First-principles data

Compound	Space group	Functional	Calculated E_gap [eV]
monoclinic sodium triniobate (NaNb₃O₈)	No. 11	DD-r²SCANH with spin-orbit coupling	6.50
NbSiO4	Amm2	HSE	1.64